## Zr₃Hg₂H₅ in P4/nmm
r²SCAN+rVV10 results
magnetic moment: 0.00 μB/atom

## Tc2Al2GeSi in P4mm
r2SCAN results
ρ: 7.07 g cm⁻³
energy relative to competing phases: 11 meV/atom
cohesive energy per atom: 5.27 eV per atom

## LuTcO₅ in I4̄
HSE06 results
calculated bandgap: 0.49 eV

## cubic GaN doped with magnesium to a concentration of 10^15.5 cm⁻³ and annealed at 850 °C after growth at 850 °C, anion share 1 and a hydrogen pressure of 10^0 bar
HSE (33% exact exchange) results
remark: hydrogen from H2 or its compound with the anion, whichever gives it the lower chemical potential
acceptor binding energy: 0.351 eV